Calculated properties

- V2SSe3 (Pmn21), +1.5% biaxial strain in the (001) plane: HSE06 calculated bandgap 0.00 eV
- MnLaGe (Pmmn), spins up-down-up-down: HISS calculated bandgap 0.00 eV